LaPd2Sn (Pnma) by r2SCAN => states at Fermi level with spin-orbit coupling 0.31 per eV per atom
CaCuSn (P-6m2) by r2SCAN => states at the Fermi level per eV per atom of its element (Ca 3d) 0.21, states at the Fermi level per eV per atom of its element (Cu 3d) 0.072, states at the Fermi level per eV per atom of its element (Sn 5s) 0.016, states at the Fermi level per eV per atom of its element (Sn 5p) 0.42
La2Cu3GaAl4 (P-4m2) by r2SCAN => states at the Fermi level 0.42 per eV per atom
Np2H2SeS (P-3m1, No. 164) by r2SCAN => hole mass (in the ab plane) 5.7 m_e
Pb2TmSbO6 (R-3, No. 148) by r2SCAN shifted to the HSE06 gap => refractive index at long wavelengths 2.25, electronic permittivity 5.05, refractive index at 589 nm 2.32, birefringence at long wavelengths 0.001, birefringence at 589 nm 0.001, Abbe number 22
Fr4US5 (I4, No. 79) by HSE06 => computed band gap 2.20 eV
CsCaInS3 (Cmcm, No. 63) by r2SCAN+rVV10 => nearest neighbours (In–S) 2.41 Å, nearest neighbours (Ca–S) 2.85 Å, nearest neighbours (Cs–S) 3.53 Å
Sc2RuAg (P4/mmm, No. 123) by r2SCAN => reflectance (450 nm) 42 %, reflectance (550 nm) 43 %, reflectance (633 nm) 53 %, reflectance (650 nm) 54 %
Nb12O29(SeO4) (C2) by HSE06 => computed least direct gap 3.59 eV, computed band gap with spin-orbit coupling 3.47 eV
Ni3BAs (C2/m) by r2SCAN => electrons per atom (filled shells, Ni 3d) 8.8, band centre from the Fermi level (filled shells, Ni 3d) -2.39 eV, electrons per atom (filled shells, B 2p) 2.8, band centre from the Fermi level (filled shells, B 2p) -5.74 eV, electrons per atom (filled shells, As 4s) 1.7, band centre from the Fermi level (filled shells, As 4s) -12.19 eV
CaAgAu2 (P4/mmm, No. 123) by r2SCAN => unscreened plasma energy of free electrons 5.92 eV, least unscreened plasma energy over polarisations 5.73 eV, lowest plasmon 9.75 eV, plasmonic quality −ε1/ε2 at 633 nm 1.0, sunlight absorbed by an opaque piece 33 %, daylight through a 10 nm film 40 %
LiPuO2(PO4) (P-1, No. 2) by r2SCAN shifted to the HSE06 gap => refractive index at 589 nm (at 23° from b) 1.85, refractive index at 589 nm (at 46° from c) 1.88, refractive index at 589 nm (another way at 46° from c) 1.92
La2Pd2In (Immm, No. 71) by r2SCAN => electrons per atom (filled shells, In 5s) 1.2, band centre from the Fermi level (filled shells, In 5s) -5.68 eV, electrons per atom (filled shells, In 5p) 2.2, band centre from the Fermi level (filled shells, In 5p) -1.79 eV
LaAu3Al4 (P4/mmm, No. 123) by r2SCAN => electrons per atom (filled shells, La 5d) 2.1, band centre from the Fermi level (filled shells, La 5d) -2.39 eV, electrons per atom (filled shells, La 4f) 0.2, band centre from the Fermi level (filled shells, La 4f) -1.79 eV, electrons per atom (filled shells, Au 5d) 9.5, band centre from the Fermi level (filled shells, Au 5d) -5.73 eV
GdIn3 (Pm-3m, No. 221) by r2SCAN (remark: metallic, and in good metals electrons carry most of the heat) => bulk over shear modulus 1.95, longitudinal sound speed 3.46 km/s, transverse sound speed 1.91 km/s, mean sound speed 2.13 km/s, Debye temperature 217 K, minimum lattice thermal conductivity 0.48 W/(m K)
SrAuGe (P-6m2, No. 187) by r2SCAN => absorption of a small sphere in water (400 to 700 nm) 28 μm²/μm³, absorption of a small sphere in water (700 to 1350 nm) 10 μm²/μm³